First-principles data

When NaBaI3 (R-3) is calculated with r²SCAN+rVV10, the net magnetization is 0.0 μB per atom.
When Ba$_2$ThP$_2$ (No. 164) is calculated with r²SCAN+rVV10, the net magnetization is 0.0 μB per atom.
We ran r2SCAN on BaCu (Pnma) and found that its net magnetization is 0.0 μB per atom.
We ran r²SCAN+rVV10 on Hg2CdF6 (I4/mmm) and found that its net magnetization is 0.0 μB per atom.
We ran r²SCAN+rVV10 on CaPbTeO$_6$ (No. 149) and found that its net magnetization is 0.0 μB per atom.
We ran r2SCAN on K2ZnSi2O6 (C2221) and found that its net magnetization is 0.0 μB per atom.
We ran r2SCAN on Cd3BeTe4 (P-4m2) and found that its net magnetization is 0.0 μB per atom.
When CsCl-type ScZn is calculated with r2SCAN, the net magnetization is 0.0 μB per atom.
We ran r²SCAN+rVV10 on MgMo$_2$S$_7$ (No. 113) and found that its net magnetization is 0.0 μB per atom.
We ran r²SCAN+rVV10 on CdBe$_3$Se$_4$ (No. 121) and found that its net magnetization is 0.0 μB per atom.
When La2NiPd (Amm2) is calculated with r2SCAN, the net magnetization is 0.0 μB per atom.
We ran r²SCAN+rVV10 on ThNI (No. 166) and found that its net magnetization is 0.0 μB per atom.
We ran HSE06+D3 on NbS2Cl2 (C2/m) and found that its net magnetization is 0.0 μB per atom.
When ZnAl$_2$Rh$_2$O$_7$ (No. 2) is calculated with r2SCAN, the net magnetization is 0.0 μB per atom.
When CaZrV$_2$O$_8$ (No. 119) is calculated with r2SCAN, the net magnetization is 0.0 μB per atom.
We ran r2SCAN on Na2ThP2 (P-3m1) and found that its net magnetization is 0.0 μB per atom.
When KY$_2$CuS$_4$ (No. 63) is calculated with r²SCAN+rVV10, the net magnetization is 0.0 μB per atom.
We ran r2SCAN on AcPdN (No. 131) and found that its net magnetization is 0.0 μB per atom.
When TiNbNiSi$_2$ (No. 8) is calculated with r2SCAN, the net magnetization is 0.0 μB per atom.
When LaIrGe$_3$ (No. 107) is calculated with r²SCAN+rVV10, the net magnetization is 0.0 μB per atom.
When Na$_2$BaTe$_2$ (No. 164) is calculated with r²SCAN+rVV10, the net magnetization is 0.0 μB per atom.
When LiCo(CO$_3$)$_2$ (No. 148) is calculated with r2SCAN, the net magnetization is 0.0 μB per atom.
We ran r²SCAN+rVV10 on Ca$_3$Be$_4$Zn$_2$As$_6$ (No. 164) and found that its net magnetization is 0.0 μB per atom.
We ran BEEF-vdW on Gd$_2$LuO$_4$I (No. 44) and found that its net magnetization is 0.0 μB per atom.